Calculated properties

| formula | symmetry | case | method | result |
|---|---|---|---|---|
| (111) Heusler Ni2NbGa surface | - | non-spin-polarized | r2SCAN | surface formation energy 2.02 J/m2 |
| tetragonal Ag2MgSiTe4 | I-42m | Sb atom occupying a Te lattice site | the study of a defect (r2SCAN+rVV10, against HSE06's band edges) | formation energy of the defect with the Fermi level at mid-gap, under growth conditions that favour it 1.49 eV |
| orthorhombic Dy2Co2Ga | Immm | - | r2SCAN | calculated density 9.19 g/cm^3; formation energy ΔE_cp relative to the most competing phases 37 meV per atom; density of states at the Fermi level 0.42 per eV per atom |
| orthorhombic Ta4Mo3Rh | Pmmm | - | r2SCAN | V/N 16.4 Å³/atom |
| triclinic Ca8La8Mn7Fe8RhO48 | P1 | - | r2SCAN+U | ΔH_f -2.67 eV atom⁻¹ |
| monoclinic ordered Sr0.5Ca0.5N | C2/m | - | HSE06 | calculated band gap 1.23 eV |
| InGaAl2O6 | Cm | (010) surface | band alignment in G0W0 (on r2SCAN's bands) | ionisation energy of the most stable surface (G₀W₀) 9.37 eV; E_vac − E_CBM (G0W0, most stable face) 3.81 eV |
| orthorhombic Cu2Mg11O13 | Immm | - | r2SCAN | V/N 9.2 Å³/atom |
| (100) orthorhombic HfVIr surface | Imma | - | r2SCAN | surface formation energy 2.75 J/m2 |
| (31-42) rhombohedral PtBrCl surface | R-3m | - | r2SCAN+rVV10 | surface formation energy 0.16 J/m2 |
| orthorhombic LaNiSn2 | Cmcm | - | r2SCAN | calculated band gap 0.00 eV |
| (0001) trigonal Pt3P2S8 surface | P-3m1 | - | r2SCAN | surface formation energy 0.07 J/m2 |